Simulation summary

We ran PET-MAD-S 1.6 (machine-learned potential) on a (001)-oriented PbF3 surface (Fm-3m) (9.0 Å film) and found that its surface energy is 0.2 J/m².

When a (110)-oriented Zr2PdGa surface (P4/mmm) (10.7 Å film) is calculated with HSE06 (remark: doubtful: it includes the strain energy of another functional's geometry), the surface energy is 1.6 J/m².

When a (110)-oriented Ge2C surface (I4_1/amd) (14.7 Å film) is calculated with rMS-RPBEl (remark: doubtful: it includes the strain energy of another functional's geometry), the surface energy is 1.1 J/m².

We ran r2SCAN on a (111)-oriented dinickel silicide surface (Fm-3m) (6.1 Å film) and found that its surface energy is 1.5 J/m².